Simulation summary

hcp nickel, biaxial ε_∥ = -1%, (10-10) plane / DFT-PBEsol / total magnetic moment per atom 0.6 Bohr magnetons per atom; vs expt.: unstrained Ni (fcc, Fm-3m): saturation moment per atom = 0.6 μB
Rh2Si2U (space group No. 139), biaxial ε_∥ = +2.4%, (110) plane / DFT (r2SCAN) / total magnetic moment per atom 0.0 Bohr magnetons per atom
C8H12N4 (space group No. 2), 0.5 GPa / r2SCAN+D3(BJ) / frequency of the lowest Γ-point optical mode (negative values denote imaginary frequencies) 77.78 cm⁻¹
Ag5F4I (space group I4/m), +0.75% biaxial strain in the (001) plane / DFT-PBEsol / energy relative to the unstrained structure 0.652 meV per atom / ⟨σ_∥⟩ (tension positive) 0.902 GPa
Br2Pb2S (space group No. 166) / BEEF-vdW / bulk elastic modulus 17 GPa
Fe5NiPt4 (space group No. 47) / EAM (force field) / bulk elastic modulus 189 GPa
C26H12Br4GaS14 (space group No. 11), biaxial ε_∥ = +0.8%, (001) plane / DFT (LDA) / average DOS within approximately ±0.4 eV of the Fermi level 0.058 states/eV per atom
Pt2Se6Sn (space group No. 12), ε_[010] = +1%, uniaxial / HSE06+D3(BJ) / theoretical band gap E_g 0.9 eV
GaGe2LiRh4 (space group No. 123) / hybrid DFT (HSE06) (remark: doubtful: it includes the strain energy of another functional's geometry) / formation enthalpy -0.8 eV/atom
BrCa4ClH6 (space group No. 12) / hybrid DFT (HSE06) / minimum first-shell coordination distance d_min of Cl 3.050 Å / distance from chlorine to the furthest atom in its first coordination sphere 3.346 Å
C14H4S12 (space group P21) / DD-r2SCANH / theoretical minimum direct band gap 3.007 eV
Al4FeLa (space group No. 51) / DFT-PBEsol / volume 18 Å3/atom
zirconium oxide (space group No. 137), [100], [001] shear strain component = +1.5% / hybrid DFT (HSE06) (remark: doubtful) / directionally averaged hole effective mass (harmonic mean) 1.490 mₑ
Ni2Pd (space group No. 164) / MACE-MPA-0 (machine-learned potential) / bulk elastic modulus 189 GPa
Ag2Sb2MnS6 (space group C2/m) / DFT (LDA) / average DOS within approximately ±0.4 eV of the Fermi level 0.403 states/eV per atom / spin polarization near E_F 41.15 % / maximum atom-resolved spin moment 3.742 μB
Cd2Pb4I11Br (space group Pm) / r2SCAN+rVV10 / frequency of the lowest Γ-point optical mode (negative values denote imaginary frequencies) 12.47 cm⁻¹